DFT results

PbGeTe2 [Pm] | HSE06 with spin-orbit coupling | direct–fundamental bandgap difference ΔE_g in HSE06 with SOC: 0.30 eV | valence-band-edge valley splitting calculated with HSE06: 0.000 meV | relative weight of the Rashba component in the HSE06 conduction-band-edge spin texture: 41 %
Ag2Bi2WO7 [Cc] | HSE06 with spin-orbit coupling | direct–fundamental bandgap difference ΔE_g in HSE06 with SOC: 0.26 eV
BiBO3 [Cc] | HSE06 with spin-orbit coupling | direct–fundamental bandgap difference ΔE_g in HSE06 with SOC: 0.12 eV | valence-band-edge valley splitting calculated with HSE06: 117 meV | relative weight of the Rashba component in the HSE06 conduction-band-edge spin texture: 81 %
BIBO (BiB3O6) | HSE06 with spin-orbit coupling | direct–fundamental bandgap difference ΔE_g in HSE06 with SOC: 0.13 eV | valence-band-edge valley splitting calculated with HSE06: 57 meV | relative weight of the Rashba component in the HSE06 conduction-band-edge spin texture: 5 %
RbPbAt3 [R3c, rhombohedral] | HSE06 with spin-orbit coupling | direct–fundamental bandgap difference ΔE_g in HSE06 with SOC: 0.00 eV
PbGeTeS [R3m, rhombohedral] | HSE06 with spin-orbit coupling | direct–fundamental bandgap difference ΔE_g in HSE06 with SOC: 0.24 eV | valence-band-edge valley splitting calculated with HSE06: 0.000 meV | relative weight of the Rashba component in the HSE06 conduction-band-edge spin texture: 87 %
NaBi(CO3)2 [Pmc2_1, orthorhombic] | HSE06 with spin-orbit coupling | direct–fundamental bandgap difference ΔE_g in HSE06 with SOC: 0.03 eV
CaWON2 [P3_2, trigonal] | HSE06 with spin-orbit coupling | direct–fundamental bandgap difference ΔE_g in HSE06 with SOC: 0.13 eV
ordered GeTe0.25Se0.75 [R3m, rhombohedral] | HSE06 with spin-orbit coupling | direct–fundamental bandgap difference ΔE_g in HSE06 with SOC: 0.06 eV | HSE06 overall share of valence-band-edge spins along a single axis: 50 % | valence-band-edge valley splitting calculated with HSE06: 0.000 meV | relative weight of the Rashba component in the HSE06 conduction-band-edge spin texture: 0.00 % | HSE06 Rashba fraction of the VBM spin texture: 100 %
BiScO3 [R3c] | HSE06 with spin-orbit coupling | direct–fundamental bandgap difference ΔE_g in HSE06 with SOC: 0.07 eV | valence-band-edge valley splitting calculated with HSE06: 11 meV | relative weight of the Rashba component in the HSE06 conduction-band-edge spin texture: 71 %
BiCd(OH)Te2·5H2O [Cm, monoclinic] | HSE06 with spin-orbit coupling | direct–fundamental bandgap difference ΔE_g in HSE06 with SOC: 0.16 eV | valence-band-edge valley splitting calculated with HSE06: 0.000 meV | relative weight of the Rashba component in the HSE06 conduction-band-edge spin texture: 99 %